{"formula": "GaN (gallium(III) nitride)", "case": "Ca substituting for Ga (Ca(Ga)), charge 0, spin 1/2, about Cs symmetry, nucleus: Ga with 4 N at 1.93 to 1.95 Å, 3.38 Å from the atom with the most spin", "xc": "PBEsol on HSE06 geometries", "C_Q(⁶⁹Ga) [MHz]": -2.34, "local spin population from Voronoi analysis [electrons]": -0.001}